Simulation summary

the second intermediate in the aqueous cleavage of the Si-N bond of Si(NH2)2F-NHSiH3 (a cluster model of silicon nitride) by F⁻, 4 further explicit waters, etchant at 1 mol/L, associative path; at this point: adduct
functional: B3LYP-D4/C-PCM
Si–N distance to the leaving group: 1.734 Å
Si–O distance to the incoming group: 1.688 Å
bond angle between the newly attached and departing groups: 119 °

aqueous conversion of [Cr(C2H8N2)(H2O)4]³⁺ (octahedral, quartet, ligand bound by 2 amine N) to [Cr(C2H9N2)(OH)(H2O)4]³⁺ (octahedral, quartet, ligand bound by 1 amine N, protonated at amine N), balanced by liquid water; ligand, in any protonation state: ethylenediamine
functional: r2SCAN-D4/SMD//B3LYP-D4 with no outer waters
remark: not checked against measurements
standard Gibbs free energy change at 25 °C: -4.2 kJ/mol

Ge(SiH$_{3}$)$_{2}$(OH)-GeH$_{3}$/HF$_{2}$⁻ etch reaction (SiGe cluster model, Ge-Ge bond breaking, aqueous), explicit solvation by 3 extra waters, 1 molar etchant, direct channel, not via an adduct
functional: ωB97M-V/SMD//B3LYP-D4
remark: this method missed its lab check; in ωB97M-V/SMD it lies below a neighboring minimum, so is no barrier from that side
free energy of the H-transfer transition state TS3 relative to the isolated reactants at 25 °C: 122.9 kJ/mol

In-Ga-Zn oxide (amorphous, 4:1:1 metal atomic ratio), O atom (neighbours Ga at 1.94 Å (which has 4 O), Ga at 1.98 Å (3 O), In at 2.23 Å (6 O), In at 2.41 Å (5 O); 1.71 Å from the defect) at an O vacancy (charge 0; the missing O was bonded to 1 In and 2 Ga; nearest metals Ga at 1.4 Å, In at 1.9 Å, Ga at 2.0 Å, In at 3.5 Å and In at 3.6 Å), 1 eV broadening applied, energy calibrant: measured ZnO peak
functional: r2SCAN with a full core hole
remark: not checked against measurements; a learned potential made the glass
cross section at the 1st of 2 maxima in the O K-edge NEXAFS spectrum: 1.16 Mb
O K-edge absorption cross section at the 2nd of 2 peaks: 0.97 Mb

single-layer MoSe$_{2}$ stacked on polar single-layer In$_{2}$S$_{3}$ with the α-In$_{2}$Se$_{3}$ structure, 2×2/√3×√3 stacking, 30° rotation, mismatch taken up by the polar layer, its dipole and fourfold-coordinated side facing MoSe$_{2}$
functional: rev-vdW-DF2 with spin-orbit coupling
remark: not checked against measurements
valence band maximum relative to the vacuum above (at K in the supercell's folded zone): -5.440 eV
layer-resolved VBM weight (layer 1, numbered bottom to top): 0.00 %
layer-resolved VBM weight (layer 2, numbered bottom to top): 100 %
energy of the conduction band bottom at the supercell zone center relative to the top-side vacuum: -4.315 eV
projected weight of the lowest-energy conduction band state on layer 1 from the bottom: 91 %
projected weight of the lowest-energy conduction band state on layer 2 from the bottom: 9 %

TiPdSi (Pnma), r2SCAN structure, axes b < a < c
functional: PBEsol + Boltzmann transport with a constant relaxation time
remark: the same calculation in r2SCAN missed its lab check on Hall coefficients for a constant mean free path; a component's sign depends on the scattering that is assumed
ordinary R$_{H}$ (B ∥ a, B → 0, 295 K): -37.4 ×10⁻¹⁰ m³/C
low-field Hall coefficient R$_{0}$ for H ∥ b at T = 295 K: 47.2 ×10⁻¹⁰ m³/C
low-field ordinary Hall coefficient R$_{H}$ at 295 K for B ∥ c: -16.4 ×10⁻¹⁰ m³/C
low-field ordinary Hall constant at 295 K, averaged over field directions (positive if hole-like): -2.23 ×10⁻¹⁰ m³/C

the gas-phase reaction BH2(SiH3) → BH + SiH4
functional: CCSD(T)//PBE0-D3(BJ)
remark: not checked against measurements
enthalpy of reaction at 298 K: 304.1 kJ/mol

O vacancy near the interface in HfO$_{2}$/SiO$_{2}$/Si(110), 1.6 Å into the amorphous SiO2 from interface 2, the first interface of SiO2 with HfO2, at a site bonded to 2 Si
functional: HISS
remark: one site in one model; a metastable level in HSE06; not converged with the cell's size; the same calculation in HSE06 missed its lab check
ε(+2/+1) − E$_{VBM}$, Si: 0.61 eV

O interstitial in amorphous InGaZnO$_{4}$ (cooling rate 3 K/ps), at a site where it rests at charge 0 as a peroxide ion, with O bonded to Zn at 1.97 Å, Ga at 2.11 Å, In at 2.29 Å, and O bonded to Zn at 2.08 Å, Zn at 2.14 Å
functional: HSE06 (relaxed in HSE06)
remark: a learned potential made the glass; not checked against measurements, and a related check on crystals missed; one site in one model; includes a lasting rearrangement of the glass
effective Hubbard correlation energy U of the defect: -0.42 eV

a 4-atom Rh cluster on fluorinated α-Al2O3(0001), with 15.3 bridging F per nm², unreacted with the surface
functional: r2SCAN+rVV10
remark: this method missed its lab check
energy of the heaped or upright form less the flat-lying form: -0.48 eV

gaseous BCl2OCH(CH3)2
functional: ωB97X-D3(BJ)
dipole moment: 2.88 D

In_Hf point defect close to the interface of amorphous HfO$_{2}$ on amorphous InGaZn$_{4}$O$_{7}$, 5.8 Å into the amorphous HfO2 from interface 1, at a site bonded to 7 O, Fermi level at the VBM of amorphous InGaZn4O7, against tetragonal In and hcp Hf
functional: r²SCAN
remark: one site in one model; not checked against measurements
E$_{f}$ (q = -1): 7.56 eV

CH$_{3}$C(CH$_{2}$)C(C)CH$_{2}$/Ru(10$\bar{1}$5) adsorption system
functional: rev-vdW-DF2
remark: this method missed its lab check
formation energy ΔE$_{f}$ with respect to gaseous CH$_{4}$ and H$_{2}$: 3.50 eV

tetragonal P4mm KNbO$_{3}$(001) slab between two TiC(001) contacts held at the same potential, 16 cation planes thick, ending in NbO2 below and KO above, rock-salt TiC strained to fit the film, abrupt single-domain model, polarized toward the top interface
functional: LDA on r2SCAN+rVV10 geometries
remark: the same calculation in HSE06 missed its lab check; the electrode is strained by up to 8.1%; sensitive to the k-mesh; carriers spilled into the film in r2SCAN+rVV10, so barriers and fields reflect a pinned band edge, not the interface
electron barrier height for polarization directed away from the interface: 0.01 eV
E$_{C}$ − E$_{F}$ at the interface that the polarisation points towards: -0.52 eV
E$_{F}$ − E$_{V}$ at the interface that the polarisation points away from: 1.50 eV
hole barrier height for polarization directed toward the interface: 2.04 eV

gas-phase dissociative ionization e⁻ + AlMe2(NMe2) → AlMe2⁺ + NMe2 + 2 e⁻
functional: r2SCAN-D4//ωB97X-D3(BJ)
remark: not checked against measurements
E$_{th}$ (thermochemical, 0 K): 10.04 eV

zinc-blende InAs (F-43m), Zr on In's site, charge +1, no free-carrier scattering
functional: PBEsol (partly with r2SCAN force constants) + T-matrix and Boltzmann transport
remark: the same calculation in r2SCAN missed its lab check on dopants that give free carriers; the defect's scattering is probably a little low; the host's gap nearly or wholly closes in this functional
lattice thermal conductivity (LTC) with 1 × 10^17 defects/cm^3 at room temperature: 20.8 W/m·K
κ$_{lat}$(300 K) at a defect concentration of 1×10¹⁸ cm⁻³: 20.6 W/m·K
κ$_{lat}$(300 K) at a defect concentration of 1×10¹⁹ cm⁻³: 18.7 W/m·K
lattice heat conductivity for 1 × 10²⁰ defects per cubic centimetre at room temperature: 12.1 W/m·K
lattice thermal conductivity at room temperature for a defect concentration of 1 × 10²¹ cm⁻³: 5.65 W/m·K

6-cation-layer unsupported (001) slab of anatase TiO$_{2}$ (space group I41/amd), double-sided adsorption, 1 H$_{2}$O per side per (2×2) cell of 57 Å²
functional: PBEsol on r2SCAN+rVV10 geometries
remark: not checked against measurements; these methods wrongly put other TiO2 phases below rutile
total energy referenced to the bulk P42/mnm rutile phase and isolated H$_{2}$O molecules (T = 0 K): 146.7 meV per cation
total energy of the uncleaved crystal relative to that of bulk rutile (space group P42/mnm): -63.4 meV per cation

aqueous [Co(SO$_{4}$)$_{2}$(H$_{2}$O)$_{4}$]²⁻ ion, octahedral, quartet, ligand bound by 2 sulfuryl O; ligand, in any protonation state: sulfate
functional: ωB97M-V/SMD//B3LYP-D4 with no outer waters
IAO charge on Co: 1.41 e
mean intrinsic atomic orbital (IAO) charge per SO$_{4}$ ligand: -1.70 e
IAO group charge averaged over the water ligands: 0.00 e
net atomic charge of the most positive H from IAO population analysis: 0.421 e
Co atomic spin density: 2.79

AlSb (aluminium antimonide) (F$\bar{4}$3m, #216), Al vacancy, q = -3, n$_{def}$ = 1 × 10²⁰ cm⁻³, no scattering by free carriers
functional: PBEsol (partly with r2SCAN force constants) + T-matrix and Boltzmann transport
remark: the same calculation in r2SCAN missed its lab check on dopants that give free carriers; the defect's scattering is probably a little low; the change in the bonds probably reaches beyond the atoms calculated; from a small supercell, whose images affect the defect strongly; a lower structure may have been missed; this charge state may not be the stable one
lattice thermal conductivity κ$_{L}$ at room temperature for a boundary mean free path of 20 nm: 3.07 W/m·K
lattice thermal conductivity κ$_{L}$ at room temperature for a boundary mean free path of 100 nm: 5.25 W/m·K
lattice thermal conductivity κ$_{L}$ at room temperature for a boundary mean free path of 1000 nm: 8.81 W/m·K

NiSi (Pnma), free-standing 0.47 nm diameter [001] nanowire, 8 atoms per repeat, as Ni4Si4
functional: RPBE on rescaled r2SCAN geometries
largest local magnetic moment on any atom: 0.48 μB
min. on-site moment μ$_{min}$ (negative if antiparallel to μ$_{max}$): 0.00 μB
sum of local magnetic moments per 8-atom cell: 1.81 μB

polar orthorhombic Hf$_{0.5}$Zr$_{0.5}$O$_{2}$ (space group 29) with a cation-site Ti fraction of 6.25%, +2% biaxial strain relative to the polar phase's (001) plane, lowest-energy orientation for this phase, one Hf$_{15}$Zr$_{15}$Ti$_{2}$O$_{64}$ SQS cell
functional: r2SCAN+rVV10
remark: not checked against measurements
calculated band-gap energy (counting any defect levels): 3.46 eV

gas-phase reaction Zn(acac)2 + HF → ZnF(acac) + Hacac, acac: acetylacetonato
functional: ωB97M-V//PBE0-D3(BJ)
remark: not checked against measurements
enthalpy of reaction at 298 K: 58.2 kJ/mol
Gibbs free energy of reaction at 298 K and 1 bar: 40 kJ/mol
Gibbs free energy of reaction at 500 K and 1 bar: 27 kJ/mol
Gibbs free energy of reaction at 700 K and 1 bar: 15 kJ/mol

CH$_{2}$CH$_{2}$I* + O* → CH$_{2}$ICH* + OH* step on the (110) surface of Mo
functional: harmonic transition-state theory on rev-vdW-DF2
remark: this method missed its lab check on barriers; only an estimate, as no saddle converged; a reactant or product has no intact minimum
log10 of the forward rate constant in s⁻¹ at 200 °C, per site at unit coverages: 6.5
log10 of the forward rate constant in s⁻¹ at 300 °C, per site at unit coverages: 7.5
log10 of the forward rate constant in s⁻¹ at 400 °C, per site at unit coverages: 8.2

third transition state in the aqueous cleavage of the Si-N bond of Si(NHSiH3)(NH2)2-NH2 (a cluster model of silicon nitride) by acid hydrolysis with H3O⁺, 3 further explicit waters, etchant at 1 mol/L, associative path; at this point: 2 H transfers
functional: B3LYP-D4/C-PCM
Si–N distance to the leaving group: 2.062 Å
imaginary frequency magnitude: 733 cm-1